A Hf_Mg center in MgO (substitution level 1/27) was studied in LDA (remark: doubtful: the moment doesn't fit the electron count, so bands are partly filled on this k-mesh), where its net spin moment of the cell equals 1.865 μB and its largest spin moment on one atom equals 0.995 μB. Within ωB97X, a Bi_Ti center in Ruddlesden–Popper Sr₃Ti₂O₇ (substitution level 1/8) (remark: doubtful) is found to have a net spin moment of the cell of 0.500 μB and a largest spin moment on one atom of 0.127 μB. Within PBEsol, an Y_V center in LuVO₄ (space group #15) (substitution level 1/4) is found to have a net spin moment of the cell of 2 μB and a largest spin moment on one atom of 0.442 μB. Within PBEsol+SOC, a Te_Br center in NaHClBr (space group #8) (substitution level 1/9) (remark: doubtful: the moment doesn't fit the electron count, so bands are partly filled on this k-mesh) is found to have a net spin moment of the cell of 0.876 μB, a largest spin moment on one atom of 0.352 μB and a largest orbital moment on one atom, in size of 0.010 μB. Within HSE06, an Ag_Cu center in CuTa₂O₆ (space group #44) (substitution level 1/4) (remark: doubtful: a missing or small moment may come from starting with too little spin, or none) is found to have a net spin moment of the cell of 2 μB. A neutral Asᵢ center in Ga₃Al₂N₂As₃ (space group #8) (cell size N_atoms = 40) was studied in r²SCAN+D3(BJ), where its net spin moment of the cell equals 0.998 μB and its largest spin moment on one atom equals 0.135 μB. A Co_Cu center in Cu₂Al₂SSe₃ (space group #5) (x_Co = 8.33%) was studied in r²SCAN+rVV10, where its net spin moment of the cell equals 2 μB and its largest spin moment on one atom equals 1.822 μB. A neutral Ti_Pb center (site 1 of 3) in Pb₃Hf₂TiO₉ (space group #156) (cell size N_atoms = 30) was studied in rSCAN, where its net spin moment of the cell equals 2 μB and its largest spin moment on one atom equals 1.443 μB.